Computed values

| Compound | Theory | Remark | Result |
|---|---|---|---|
| amorphous Ti65Zr27Si8 oxide | r2SCAN+rVV10 | a learned potential made the glass; this method failed its lab check; its conductivities tend to be low | Allen-Feldman thermal conductivity (600 K) 1.35 W/(m K) |
| amorphous Si60Al40 oxynitride with 31% N | r2SCAN+rVV10 | a learned potential made the glass; this method failed its lab check; its conductivities tend to be low | Allen-Feldman thermal conductivity (100 K) 0.486 W/(m K); Allen-Feldman thermal conductivity (150 K) 0.752 W/(m K); Allen-Feldman thermal conductivity (200 K) 0.951 W/(m K); Allen-Feldman thermal conductivity (250 K) 1.10 W/(m K); Allen-Feldman thermal conductivity (400 K) 1.36 W/(m K); Allen-Feldman thermal conductivity (500 K) 1.45 W/(m K) |
| amorphous titanium tantalum aluminum oxide (Ta/(Ti+Ta+Al) = 0.36, Al/(Ti+Ta+Al) = 0.11) | r2SCAN+rVV10 | a learned potential made the glass; this method failed its lab check; its conductivities tend to be low | Allen-Feldman thermal conductivity (100 K) 0.396 W/(m K); Allen-Feldman thermal conductivity (150 K) 0.563 W/(m K); Allen-Feldman thermal conductivity (200 K) 0.688 W/(m K); Allen-Feldman thermal conductivity (250 K) 0.780 W/(m K); Allen-Feldman thermal conductivity (400 K) 0.939 W/(m K); Allen-Feldman thermal conductivity (500 K) 0.992 W/(m K) |
| a-Te-Sb-As-Se (19 at.% Sb, 9 at.% As and 7 at.% Se, balance Te) | r2SCAN+rVV10 | a learned potential made the glass; this method failed its lab check; its conductivities tend to be low | Allen-Feldman thermal conductivity (600 K) 0.149 W/(m K) |
| amorphous Al56Si26Hf18 oxynitride with 50% N | r2SCAN+rVV10 | a learned potential made the glass; this method failed its lab check; its conductivities tend to be low | Allen-Feldman thermal conductivity (100 K) 0.378 W/(m K); Allen-Feldman thermal conductivity (150 K) 0.595 W/(m K); Allen-Feldman thermal conductivity (200 K) 0.766 W/(m K); Allen-Feldman thermal conductivity (250 K) 0.894 W/(m K); Allen-Feldman thermal conductivity (400 K) 1.12 W/(m K); Allen-Feldman thermal conductivity (500 K) 1.19 W/(m K) |
| amorphous silicon barium oxide (Ba/(Si+Ba) = 0.33) | r2SCAN+rVV10 | a learned potential made the glass; this method failed its lab check; its conductivities tend to be low | Allen-Feldman thermal conductivity (600 K) 0.651 W/(m K) |
| amorphous Si50B31Ti19 oxide | r2SCAN+rVV10 | a learned potential made the glass; this method failed its lab check; its conductivities tend to be low | Allen-Feldman thermal conductivity (600 K) 0.893 W/(m K) |
| amorphous Ge8S83Se9 | r2SCAN+rVV10 | a learned potential made the glass; this method failed its lab check; its conductivities tend to be low | Allen-Feldman thermal conductivity (600 K) 0.151 W/(m K) |
| a-IGO (In:Ga = 71:29) | r2SCAN+rVV10 | a learned potential made the glass; this method failed its lab check; its conductivities tend to be low | Allen-Feldman thermal conductivity (100 K) 0.438 W/(m K); Allen-Feldman thermal conductivity (150 K) 0.574 W/(m K); Allen-Feldman thermal conductivity (200 K) 0.668 W/(m K); Allen-Feldman thermal conductivity (250 K) 0.733 W/(m K); Allen-Feldman thermal conductivity (400 K) 0.832 W/(m K); Allen-Feldman thermal conductivity (500 K) 0.862 W/(m K) |
| amorphous Al91Mg9 oxide | r2SCAN+rVV10 | a learned potential made the glass; this method failed its lab check; its conductivities tend to be low | Allen-Feldman thermal conductivity (600 K) 1.93 W/(m K) |
| amorphous Si62B22C10N6 at 2.080 g/cm³ | r2SCAN+rVV10 | a learned potential made the glass; this method failed its lab check; its conductivities tend to be low | Allen-Feldman thermal conductivity (600 K) 0.742 W/(m K) |
| amorphous Sn79Al21 oxide | r2SCAN+rVV10 | a learned potential made the glass; this method failed its lab check; its conductivities tend to be low | Allen-Feldman thermal conductivity (100 K) 0.418 W/(m K); Allen-Feldman thermal conductivity (150 K) 0.570 W/(m K); Allen-Feldman thermal conductivity (200 K) 0.681 W/(m K); Allen-Feldman thermal conductivity (250 K) 0.760 W/(m K); Allen-Feldman thermal conductivity (400 K) 0.889 W/(m K); Allen-Feldman thermal conductivity (500 K) 0.930 W/(m K) |
| amorphous As42Se35Te23 | r2SCAN+rVV10 | a learned potential made the glass; this method failed its lab check; its conductivities tend to be low | Allen-Feldman thermal conductivity (600 K) 0.143 W/(m K) |
| a-HfLaAlON (27.6 at.% Hf, 8.9 at.% La, 2.3 at.% Al, 39.1 at.% O and 22 at.% N) | r2SCAN+rVV10 | a learned potential made the glass; this method failed its lab check; its conductivities tend to be low | Allen-Feldman thermal conductivity (100 K) 0.392 W/(m K); Allen-Feldman thermal conductivity (150 K) 0.524 W/(m K); Allen-Feldman thermal conductivity (200 K) 0.624 W/(m K); Allen-Feldman thermal conductivity (250 K) 0.697 W/(m K); Allen-Feldman thermal conductivity (400 K) 0.814 W/(m K); Allen-Feldman thermal conductivity (500 K) 0.851 W/(m K) |
| a-SiZrLaON (24.8 at.% Si, 7.1 at.% Zr, 5.6 at.% La, 43.1 at.% O and 19.4 at.% N) | r2SCAN+rVV10 | a learned potential made the glass; this method failed its lab check; its conductivities tend to be low | Allen-Feldman thermal conductivity (100 K) 0.371 W/(m K); Allen-Feldman thermal conductivity (150 K) 0.526 W/(m K); Allen-Feldman thermal conductivity (200 K) 0.640 W/(m K); Allen-Feldman thermal conductivity (250 K) 0.724 W/(m K); Allen-Feldman thermal conductivity (400 K) 0.874 W/(m K); Allen-Feldman thermal conductivity (500 K) 0.927 W/(m K) |
| a-C:H (42 at.% H, ρ = 2.461 g/cm³) | r2SCAN+rVV10 | a learned potential made the glass; the glass is under strong stress; this method failed its lab check; its conductivities tend to be low | Allen-Feldman thermal conductivity (600 K) 2.39 W/(m K) |
| amorphous silicon magnesium phosphorus oxide (Mg/(Si+Mg+P) = 0.2, P/(Si+Mg+P) = 0.06) | r2SCAN+rVV10 | a learned potential made the glass; the cells have voids; this method failed its lab check; its conductivities tend to be low | Allen-Feldman thermal conductivity (600 K) 1.11 W/(m K) |
| amorphous indium zinc hafnium oxide (In₀.₇₆Zn₀.₁₈Hf₀.₀₆O₁.₄₄) | r2SCAN+rVV10 | a learned potential made the glass; this method failed its lab check; its conductivities tend to be low | Allen-Feldman thermal conductivity (100 K) 0.459 W/(m K); Allen-Feldman thermal conductivity (150 K) 0.604 W/(m K); Allen-Feldman thermal conductivity (200 K) 0.703 W/(m K); Allen-Feldman thermal conductivity (250 K) 0.770 W/(m K); Allen-Feldman thermal conductivity (400 K) 0.870 W/(m K); Allen-Feldman thermal conductivity (500 K) 0.899 W/(m K) |
| amorphous Zr58Ta30Si12 oxide | r2SCAN+rVV10 | a learned potential made the glass; this method failed its lab check; its conductivities tend to be low | Allen-Feldman thermal conductivity (600 K) 1.04 W/(m K) |
| amorphous zinc silicon gallium oxide (Si/(Zn+Si+Ga) = 0.3, Ga/(Zn+Si+Ga) = 0.15) | r2SCAN+rVV10 | a learned potential made the glass; this method failed its lab check; its conductivities tend to be low | Allen-Feldman thermal conductivity (600 K) 0.767 W/(m K) |
| a-HfScAlON (27.1 at.% Hf, 11.3 at.% Sc, 2 at.% Al, 29.7 at.% O and 29.7 at.% N) | r2SCAN+rVV10 | a learned potential made the glass; this method failed its lab check; its conductivities tend to be low | Allen-Feldman thermal conductivity (100 K) 0.389 W/(m K); Allen-Feldman thermal conductivity (150 K) 0.536 W/(m K); Allen-Feldman thermal conductivity (200 K) 0.650 W/(m K); Allen-Feldman thermal conductivity (250 K) 0.734 W/(m K); Allen-Feldman thermal conductivity (400 K) 0.872 W/(m K); Allen-Feldman thermal conductivity (500 K) 0.915 W/(m K) |
| amorphous aluminum phosphorus sodium oxide (P/(Al+P+Na) = 0.25, Na/(Al+P+Na) = 0.13) | r2SCAN+rVV10 | a learned potential made the glass; this method failed its lab check; its conductivities tend to be low | Allen-Feldman thermal conductivity (100 K) 0.451 W/(m K); Allen-Feldman thermal conductivity (150 K) 0.642 W/(m K); Allen-Feldman thermal conductivity (200 K) 0.779 W/(m K); Allen-Feldman thermal conductivity (250 K) 0.878 W/(m K); Allen-Feldman thermal conductivity (400 K) 1.04 W/(m K); Allen-Feldman thermal conductivity (500 K) 1.10 W/(m K) |
| amorphous aluminum lanthanum silicon oxide (La/(Al+La+Si) = 0.29, Si/(Al+La+Si) = 0.09) | r2SCAN+rVV10 | a learned potential made the glass; this method failed its lab check; its conductivities tend to be low | Allen-Feldman thermal conductivity (600 K) 1.06 W/(m K) |
| a-As-Se-Ge (31 at.% Se and 22 at.% Ge, balance As) | r2SCAN+rVV10 | a learned potential made the glass; this method failed its lab check; its conductivities tend to be low | Allen-Feldman thermal conductivity (600 K) 0.172 W/(m K) |
| amorphous As31Ge28Se25Te16 | r2SCAN+rVV10 | a learned potential made the glass; this method failed its lab check; its conductivities tend to be low | Allen-Feldman thermal conductivity (100 K) 0.136 W/(m K); Allen-Feldman thermal conductivity (150 K) 0.144 W/(m K); Allen-Feldman thermal conductivity (200 K) 0.147 W/(m K); Allen-Feldman thermal conductivity (250 K) 0.149 W/(m K); Allen-Feldman thermal conductivity (400 K) 0.151 W/(m K); Allen-Feldman thermal conductivity (500 K) 0.151 W/(m K) |
| amorphous Sb55Ga11Se18Te16 | r2SCAN+rVV10 | a learned potential made the glass; this method failed its lab check; its conductivities tend to be low | Allen-Feldman thermal conductivity (100 K) 0.142 W/(m K); Allen-Feldman thermal conductivity (150 K) 0.148 W/(m K); Allen-Feldman thermal conductivity (200 K) 0.151 W/(m K); Allen-Feldman thermal conductivity (250 K) 0.152 W/(m K); Allen-Feldman thermal conductivity (400 K) 0.153 W/(m K); Allen-Feldman thermal conductivity (500 K) 0.153 W/(m K) |
| amorphous Hf74Ta18Ge8 oxide | r2SCAN+rVV10 | a learned potential made the glass; this method failed its lab check; its conductivities tend to be low | Allen-Feldman thermal conductivity (600 K) 0.933 W/(m K) |
| a-AlHfSrON (30.8 at.% Al, 6.8 at.% Hf, 2.4 at.% Sr, 55.8 at.% O and 4.2 at.% N) | r2SCAN+rVV10 | a learned potential made the glass; this method failed its lab check; its conductivities tend to be low | Allen-Feldman thermal conductivity (100 K) 0.403 W/(m K); Allen-Feldman thermal conductivity (150 K) 0.627 W/(m K); Allen-Feldman thermal conductivity (200 K) 0.802 W/(m K); Allen-Feldman thermal conductivity (250 K) 0.933 W/(m K); Allen-Feldman thermal conductivity (400 K) 1.16 W/(m K); Allen-Feldman thermal conductivity (500 K) 1.23 W/(m K) |
| a-SiBaON (29.6 at.% Si, 11.5 at.% Ba, 35.3 at.% O and 23.6 at.% N) | r2SCAN+rVV10 | a learned potential made the glass; this method failed its lab check; its conductivities tend to be low | Allen-Feldman thermal conductivity (600 K) 0.834 W/(m K) |
| amorphous In18Ag14Te68 | r2SCAN+rVV10 | a learned potential made the glass; this method failed its lab check; its conductivities tend to be low | Allen-Feldman thermal conductivity (100 K) 0.137 W/(m K); Allen-Feldman thermal conductivity (150 K) 0.142 W/(m K); Allen-Feldman thermal conductivity (200 K) 0.144 W/(m K); Allen-Feldman thermal conductivity (250 K) 0.145 W/(m K); Allen-Feldman thermal conductivity (400 K) 0.146 W/(m K); Allen-Feldman thermal conductivity (500 K) 0.147 W/(m K) |
| amorphous Zn71Sn29 oxide | r2SCAN+rVV10 | a learned potential made the glass; this method failed its lab check; its conductivities tend to be low | Allen-Feldman thermal conductivity (100 K) 0.470 W/(m K); Allen-Feldman thermal conductivity (150 K) 0.611 W/(m K); Allen-Feldman thermal conductivity (200 K) 0.706 W/(m K); Allen-Feldman thermal conductivity (250 K) 0.771 W/(m K); Allen-Feldman thermal conductivity (400 K) 0.869 W/(m K); Allen-Feldman thermal conductivity (500 K) 0.897 W/(m K) |
| a-Si:H (49 at.% H, ρ = 1.760 g/cm³) | r2SCAN+rVV10 | a learned potential made the glass; this method failed its lab check; its conductivities tend to be low | Allen-Feldman thermal conductivity (100 K) 0.278 W/(m K); Allen-Feldman thermal conductivity (150 K) 0.345 W/(m K); Allen-Feldman thermal conductivity (200 K) 0.390 W/(m K); Allen-Feldman thermal conductivity (250 K) 0.422 W/(m K); Allen-Feldman thermal conductivity (400 K) 0.473 W/(m K); Allen-Feldman thermal conductivity (500 K) 0.489 W/(m K) |